Simulation summary

| Crystal | Space group | System | Theory | Calculated band gap [eV] |
|---|---|---|---|---|
| orthorhombic SnSi4C | Imm2 | (1 0 0) slab, 7.1 Å film | DFT (PBEsol) | 0.00 |
| tetragonal LaIr2B2C | I4/mmm | (1 0 0) slab, 9.6 Å film | vdW-DF-cx | 0.00 |